Computed values

Sb2SSeI2 in Pmn21, neutral S vacancy, 24-atom cell, from the pure elements
functional: LDA
E_f: 1.88 eV

titanium tantalum niobium carbide TiTaNbC₃ in I4mm, neutral missing titanium atom, 30-atom supercell, elemental reference states
functional: PBE
remark: doubtful: it includes the strain energy of another functional's geometry
E_f: 5.76 eV

iridium platinum silicide IrPt₃Si₄ in Pm, neutral missing iridium atom, 32-atom supercell, elemental reference states
functional: PBE
E_f: 1.90 eV

strontium copper antimonide SrCu₂Sb₂ in P4/nmm, neutral missing copper atom (4-fold site), 30-atom supercell, elemental reference states
functional: PBEsol
E_f: 0.27 eV